{"compound": "BaSrAsI", "space_group": "R3m, rhombohedral", "method": "HISS", "calculated minimum direct band gap [eV]": 2.297, "VRH shear modulus G [GPa]": 16.21, "VRH-averaged elastic modulus E [GPa]": 40.58, "C11 [GPa]": 53.93, "C12 [GPa]": 15.98, "C13 [GPa]": 16.65}
{"compound": "CdMg3O4", "space_group": "R-3m, rhombohedral", "method": "GGA-PBEsol", "remark": "doubtful", "hole effective mass m_h* harmonically averaged over directions [m0]": 0.952}